Formula; Case; Functional; Remark; Principal ⁴⁵Sc hyperfine value (smallest in size) [MHz]; Principal ⁴⁵Sc hyperfine value (middle in size) [MHz]; Principal ⁴⁵Sc hyperfine value (largest in size) [MHz]; Core-polarization part of the isotropic ⁴⁵Sc hyperfine coupling [MHz]
baddeleyite-type hafnium(IV) oxide; nearest-neighbor Sc_Hf–Mg_Hf pair, charge 0, spin 1/2, about C1 symmetry, nucleus: Sc with 7 O at 2.10 to 2.28 Å, part of the defect, 2.28 Å from the atom with the most spin; HSE06; transition-metal guests' couplings missed their lab check; -2.05; -4.71; -4.95; 0.49
monoclinic zirconium(IV) oxide; Sc_Zr, charge +1, spin 1, about C1 symmetry, nucleus: Sc with 7 O at 2.10 to 2.22 Å, part of the defect, 2.16 Å from the atom with the most spin; HSE06; "transition-metal guests' couplings missed their lab check; a lower, rearranged state exists"; -10.8; -12.1; -12.8; 1.14